Relaxed structures from a DFT study of these cases:
- solid Zr(C5H5)2(CH6B)Cl (CH6B has SMILES [BH3-]C); molecular crystal
- gaseous Zr(C5H5)2(CH6B)Cl (CH6B has SMILES [BH3-]C)

They can include metastable forms, forms that only their symmetry keeps from distorting, and reference structures, such as a clean host or a free molecule. Many lattices were held, and may come from another functional.

The crystal (Zr(C5H5)2(CH6B)Cl), relaxed in rev-vdW-DF2 with the lattice free:
{"group": "P2_1/c", "cell": {"a": 13.852, "b": 13.168, "c": 12.963, "beta": 92.25}, "sites": [["B", "4e", 0.197, 0.1716, 0.4865], ["B", "4e", 0.3782, 0.5612, 0.3877], ["C", "4e", 0.0084, 0.6115, 0.3586], ["C", "4e", 0.0189, 0.6233, 0.7514], ["C", "4e", 0.0346, 0.562, 0.8405], ["C", "4e", 0.0365, 0.1459, 0.2347], ["C", "4e", 0.0561, 0.0264, 0.6279], ["C", "4e", 0.0646, 0.0964, 0.0682], ["C", "4e", 0.0824, 0.1227, 0.7743], ["C", "4e", 0.1285, 0.0627, 0.7002], ["C", "4e", 0.1376, 0.1537, 0.2194], ["C", "4e", 0.1546, 0.1206, 0.1173], ["C", "4e", 0.2528, 0.0675, 0.4657], ["C", "4e", 0.2631, 0.7477, 0.248], ["C", "4e", 0.2776, 0.5385, 0.4398], ["C", "4e", 0.2977, 0.7031, 0.8405], ["C", "4e", 0.3107, 0.7084, 0.6642], ["C", "4e", 0.3678, 0.6305, 0.8137], ["C", "4e", 0.377, 0.6347, 0.7042], ["C", "4e", 0.384, 0.1483, 0.2228], ["C", "4e", 0.3883, 0.244, 0.275], ["C", "4e", 0.4077, 0.1648, 0.1191], ["C", "4e", 0.414, 0.181, 0.7028], ["C", "4e", 0.429, 0.2301, 0.6069], ["Cl", "4e", 0.0843, 0.7221, 0.0168], ["Cl", "4e", 0.4442, 0.6065, 0.1063], ["H", "4e", 0.0005, 0.1647, 0.3054], ["H", "4e", 0.0527, 0.0719, 0.9886], ["H", "4e", 0.0687, 0.5234, 0.0629], ["H", "4e", 0.0742, 0.6611, 0.7078], ["H", "4e", 0.0854, 0.5992, 0.373], ["H", "4e", 0.1044, 0.5473, 0.879], ["H", "4e", 0.1068, 0.1634, 0.4659], ["H", "4e", 0.1179, 0.1624, 0.8391], ["H", "4e", 0.1922, 0.179, 0.2762], ["H", "4e", 0.202, 0.1937, 0.5832], ["H", "4e", 0.2058, 0.0477, 0.6978], ["H", "4e", 0.2094, 0.6873, 0.2425], ["H", "4e", 0.2227, 0.5977, 0.4244], ["H", "4e", 0.2243, 0.1188, 0.0819], ["H", "4e", 0.2262, 0.2466, 0.4419], ["H", "4e", 0.229, 0.0023, 0.5118], ["H", "4e", 0.2438, 0.0446, 0.3838], ["H", "4e", 0.2467, 0.0345, 0.9121], ["H", "4e", 0.273, 0.7177, 0.9177], ["H", "4e", 0.2862, 0.5323, 0.5246], ["H", "4e", 0.3004, 0.73, 0.5837], ["H", "4e", 0.3314, 0.0749, 0.4815], ["H", "4e", 0.3663, 0.0759, 0.2577], ["H", "4e", 0.3666, 0.5668, 0.2905], ["H", "4e", 0.3735, 0.2435, 0.856], ["H", "4e", 0.4075, 0.5807, 0.8675], ["H", "4e", 0.4081, 0.6505, 0.4143], ["H", "4e", 0.4128, 0.1069, 0.0594], ["H", "4e", 0.4228, 0.1, 0.718], ["H", "4e", 0.4252, 0.5884, 0.6591], ["H", "4e", 0.4439, 0.502, 0.4088], ["H", "4e", 0.4516, 0.1935, 0.5364], ["Zr", "4e", 0.0598, 0.2156, 0.6069], ["Zr", "4e", 0.4412, 0.7023, 0.2721]]}

A free molecule (1 B, 11 C, 1 Cl, 16 H and 1 Zr atoms), relaxed in rev-vdW-DF2:
30
pbc="F F F"
H -1.917 -2.604 -2.701
H -1.651 -0.87 -2.952
H -3.117 -1.444 -2.13
H -1.304 1.453 -1.846
H -0.18 2.941 0.102
H 0.632 -0.062 -2.961
H 2.463 2.339 0.186
H 2.952 0.501 -1.719
H -1.917 -1.02 2.102
H -1.458 1.633 1.982
H 0.42 -2.255 2.612
H 1.175 2.042 2.477
H 2.328 -0.365 2.847
H -1.727 -2.374 0.025
Cl 2.472 -1.648 0.126
H -1.405 -0.415 -0.279
H -0.053 -1.752 -0.919
C -2.031 -1.612 -2.23
C -0.254 1.453 -1.563
C 0.334 2.225 -0.535
C 0.77 0.657 -2.158
C 1.726 1.906 -0.487
C 1.99 0.961 -1.512
C -0.962 -0.532 2.27
C -0.714 0.865 2.181
C 0.264 -1.181 2.539
C 0.67 1.079 2.448
C 1.274 -0.182 2.659
B -1.307 -1.591 -0.804
Zr 0.524 -0.149 0.239

A free molecule (1 B, 11 C, 1 Cl, 16 H and 1 Zr atoms), relaxed in rev-vdW-DF2:
30
pbc="F F F"
H -2.73 3.092 -0.73
H -1.914 2.655 -2.231
H -0.965 3.158 -0.812
H 1.392 -2.818 1.633
H -1.031 -2.245 2.66
H 1.204 -2.68 -1.066
H -2.704 -1.707 0.617
H -1.331 -1.986 -1.684
H 0.888 1.95 -1.748
H 2.063 -0.462 -1.957
H 1.18 2.81 0.793
H 3.142 -1.075 0.455
H 2.581 0.947 2.144
H -2.837 0.396 -0.941
Cl -0.231 0.503 2.871
H -1.658 0.932 0.594
H -0.866 0.382 -1.167
C -1.843 2.572 -1.132
C 0.5 -2.564 1.063
C -0.784 -2.293 1.604
C 0.4 -2.491 -0.359
C -1.661 -2.001 0.534
C -0.93 -2.139 -0.685
C 1.413 1.427 -0.953
C 2.016 0.147 -1.057
C 1.569 1.882 0.38
C 2.588 -0.171 0.211
C 2.313 0.899 1.093
B -1.85 1.044 -0.657
Zr 0.085 -0.165 0.523
